(110) MnCoPt₂Ni₂ surface (P2/m), 13.7 Å thick film | HSE06 | WF: 4.39 eV
ordered AlP₀.₄As₀.₄Sb₀.₂ (R3m), Si substituting for P (SiP) (site 1 of 2), 1 out of 8 | HSE06 (remark: doubtful) | calculated maximum bandgap in the neighbourhood of the Fermi energy: 0.928 eV | cell spin magnetic moment: 0.000 Bohr magnetons | highest spin magnetic moment among all atomic sites: 0.000 Bohr magnetons
hafnium disulfide (HfS₂), two-dimensional structure | sX-LDA | calculated maximum bandgap in the neighbourhood of the Fermi energy: 1.485 eV | calculated HOMO-LUMO energy gap ΔE_HL: 1.485 eV
Sn₃Br₂I₄ (P-3m1), In substituting for Sn (InSn) (next to 3 Br and 3 I), 1 out of 12 | LDA (remark: doubtful: it includes the strain energy of another functional's geometry) | energy of substitution: 0.47 eV
(111) CrRh₃ surface (Pm-3m), 6.5 Å thick film | r2SCAN+rVV10 | density of states within about 0.2 eV of the Fermi energy: 1.187 states/eV per atom | spin polarisation near the Fermi level: 20.96 % | highest spin magnetic moment among all atomic sites: 3.318 Bohr magnetons
MnFe₆Al₅ (Cmmm) | SCAN+rVV10 (remark: doubtful: it includes the strain energy of another functional's geometry) | ΔE_f: -0.24 eV/atom
(001) YNiGa₂ surface (Cmcm), 13.1 Å thick film | r2SCAN | mean NN distance: 2.541 Å | separation of the film's two opposite outermost atomic planes: 12.20 Å | closest atom–atom distance: 2.410 Å
Zr5Se7O (R3m) | r2SCAN | density of states within about 0.4 eV of the Fermi energy: 0.309 states/eV per atom | E_mix (ref. Zr₅O₈ and Zr₅Se₈, both R-3m): 0.775 meV/atom